{"compound": "alpha-cristobalite SiO₂ (101) surface carrying 4.9 × 10¹⁴ single silanols/cm²", "system": "band of the skeletal bend at Hf bonded to three Cl and two O (mixed with the torsion of OH bonded to Si; Hf-O stretch of OH bonded to two Hf; one mode per cell) at the reacting site after the step Hf-O-H* + HfCl4 → Hf-O-HfCl3* + HCl (earlier: HfCl4 binds at O-H and loses Cl as HCl, then H2O replaces the grafted group's Cl with OH, releasing HCl (three times)), supercell cross-section 1.6 nm²", "method": "rev-vdW-DF2", "remark": "such values missed their lab check in r2SCAN+rVV10; the product may have lower forms", "harmonic wavenumber [cm-1]": 515}
{"compound": "clean Si0.75Ge0.25(001)-2×1", "system": "band of the Si-H stretch of SiH3 bonded to Si (one mode per cell) at the reacting site after the step SiH4(g) → SiH3* + H* (at the two atoms of one dimer (bare Si and bare Si)), supercell cross-section 2.4 nm²", "method": "DFT-PBEsol", "remark": "the product may have lower forms", "harmonic wavenumber [cm-1]": 2142}
{"compound": "Si(100)-2×1 saturated with one OH and one H per dimer (OH groups aligned on one side of the row)", "system": "band of the antisymmetric C-H stretch of CH3 bonded to C (6 modes per cell) at the reacting site after the step O-H* + Hf(NEtMe)4 → O-Hf(NEtMe)3* + HNEtMe, supercell cross-section 1.2 nm²", "method": "r2SCAN+rVV10", "remark": "the product may have lower forms", "harmonic wavenumber (intensity-weighted mean) [cm-1]": 3092, "anharmonic wavenumber (Morse estimate) [cm-1]": 2962, "harmonic wavenumber with D in place of H [cm-1]": 2290}
{"compound": "Ge(001)-2x1 with a chemisorbed H layer", "system": "band of the bend of GeH bonded to two Ge (the higher in wavenumber of 2 such; one mode per cell) at the reacting site after the step H* + H* → H2(g) (with both atoms from the first of two neighbouring top atoms that aren't dimerised (GeH-H and GeH-H); each site atom also has an outer H), supercell cross-section 2.6 nm²", "method": "r2SCAN+rVV10", "remark": "the product may have lower forms", "harmonic wavenumber [cm-1]": 566, "harmonic wavenumber with D in place of H [cm-1]": 407}
{"compound": "(0001) facet of hexagonal wurtzite ZnO hydroxylated to 5.6 bridging OH sites per nm²", "system": "band of the Mo-O stretch of OH bonded to Mo and Zn (mixed with the skeletal bend at Zn bonded to four O; bend of OH bonded to three Zn; one mode per cell) at the reacting site after the step O-H* + MoO2Cl2 → O-MoO2Cl* + HCl, supercell cross-section 1.1 nm²", "method": "DFT-PBEsol", "remark": "such values missed their lab check in r2SCAN+rVV10; the slab has an unscreened polarization field; the product may have lower forms", "harmonic wavenumber [cm-1]": 471}
{"compound": "β-Si₃N₄(0001) functionalized with NH₂ at 6.0/nm² and NH at 6.0/nm²", "system": "band of the bend of NH bonded to two Si (the 3rd highest in wavenumber of 4 such; one mode per cell) at the reacting site after the step N-H* + Si(nPr)Cl3 → N-Si(nPr)Cl2* + HCl, supercell cross-section 1.5 nm²", "method": "DFT-PBEsol", "remark": "such values missed their lab check in r2SCAN+rVV10; the product may have lower forms", "harmonic wavenumber [cm-1]": 1138}
{"compound": "zincblende gallium(III) arsenide", "space_group": "No. 216", "system": "hydrogen–nitrogen complex (Hᵢ–N_As), charge +1, C3v symmetry, local vibrational mode: the 2nd highest of 4, a bend or wag of H across its bond to N, 2-fold degenerate", "method": "DFT-r2SCAN", "harmonic wavenumber [cm-1]": 876, "harmonic wavenumber (64-site cell, one k-point) [cm-1]": 882, "harmonic wavenumber (D in place of the defect's H) [cm-1]": 651, "harmonic wavenumber (¹⁵N in place of ¹⁴N at the defect's N) [cm-1]": 874}
{"compound": "hydroxylated (1̄11) facet of monoclinic ZrO₂ holding 2.3 H₂O molecules per nm² alongside 2.3 terminal and 2.3 bridging OH groups per nm²", "system": "band of the O-H stretch of hydrogen-bonded OH bonded to two Zr (3 modes per cell), supercell cross-section 1.3 nm²", "method": "DFT-PBEsol", "remark": "such values missed their lab check in r2SCAN+rVV10", "harmonic wavenumber (intensity-weighted mean) [cm-1]": 3286}
{"compound": "4H-SiC", "space_group": "P63mc", "system": "interstitial C, 4H polytype, charge 0, Cs symmetry, local vibrational mode: the 3rd highest of 4, mostly of atoms other than the defect's C", "method": "HSE06 at r2SCAN's lattice", "remark": "the ground state's spin is unsure", "harmonic wavenumber [cm-1]": 1034}
{"compound": "HfSiO4", "space_group": "I41/amd", "system": "F on O's site next to Ti on Hf's site, charge +1, Cs symmetry, local vibrational mode: the only one, mainly a stretch of Si-F, in a phonon gap", "method": "PBEsol at r2SCAN's lattice", "remark": "its lab check passed, but had no case like this", "harmonic wavenumber [cm-1]": 724}
{"compound": "Al₂O₃ (amorphous, surface OH: 7.2 nm⁻²)", "system": "loss peak (mostly the O-H stretch of OH bonded to Al) in the infrared difference spectrum (after less before, reacting groups only, field normal to the surface, 20 cm-1 line width) of the step O-H* + SiMe3(NMe2) → O-SiMe3* + HNMe2, supercell cross-section 1.1 nm²", "method": "r2SCAN+rVV10", "remark": "such values missed their lab check in r2SCAN+rVV10; one small patch, and a learned potential made the glass; the product may have lower forms", "harmonic wavenumber [cm-1]": 3892}
{"compound": "wurtzite gallium(III) nitride", "system": "hydrogen–magnesium complex (Hᵢ–Mg_Ga), charge 0, Cs symmetry, local vibrational mode: the highest of 4, mainly a stretch of N-H", "method": "RPBE at r2SCAN's lattice", "harmonic wavenumber [cm-1]": 3234}